{"formula": "calcite (CaCO₃)", "xc": "r²SCAN", "nearest neighbours (C–O) [Å]": 1.29, "nearest neighbours (Ca–O) [Å]": 2.36}
{"formula": "Ba₃TaO₆", "sg": "No. 12", "xc": "r²SCAN", "nearest neighbours (Ta–O) [Å]": 1.99, "nearest neighbours (Ba–O) [Å]": 2.59}
{"formula": "V₄AlC₃ MAX phase", "sg": "No. 194", "xc": "r²SCAN", "nearest neighbours (V–C) [Å]": 1.98, "nearest neighbours (V–Al) [Å]": 2.74}
{"formula": "Cr₂ReO₆", "sg": "No. 136", "xc": "r2SCAN+U", "nearest neighbours (Re–O) [Å]": 1.90, "nearest neighbours (Cr–O) [Å]": 1.97}